Computed values

additional tungsten atom in the amorphous Zr2Al2O7 matrix, in the +6 charge state, mean over the most stable site of each cell
functional: r2SCAN meta-GGA
remark: a learned potential made the glass
Bader charge of W: 3.16 e
net spin moment: 0.0 μB